[PET-MAD-S 1.6+D3(BJ) (machine-learned potential)] magnesium cadmium telluride (MgCdTe2) (No. 156): mean lattice thermal conductivity at 300 K = 4.986 W/(m K), lattice thermal conductivity across the c axis at 300 K = 5.150 W/(m K), lattice thermal conductivity along the c axis at 300 K = 4.660 W/(m K), mean lattice thermal conductivity at 300 K with a single isotope of each element = 5.102 W/(m K)